formula & theory & remark & harmonic free energy of adsorption at 10 Pa (200 °C) [eV] & harmonic free energy of adsorption at 10 Pa (300 °C) [eV] & harmonic free energy of adsorption at 10 Pa (400 °C) [eV] \\
\hline
CH2CHCHCH2 adsorbed on Rh(100) & optB88-vdW//rev-vdW-DF2 & the same calculation in rev-vdW-DF2 missed its lab check on binding energies & -1.30 & -1.03 & -0.75 \\